compound; space group; theory; elastic constant C33 [GPa]; elastic constant C44 [GPa]; Poisson's ratio (Hill average); longitudinal speed of sound in a polycrystal [km/s]; transverse speed of sound in a polycrystal [km/s]; elastic Debye temperature [K]
W₈Mo; I4/mmm, tetragonal; GGA-PBEsol; 535.6; 142.9; 0.294; 5.314; 2.869; 381.1
CaNiCN; P4/nmm, tetragonal; GGA-PBEsol; 320.8; 73.88; 0.278; 7.465; 4.142; 621.8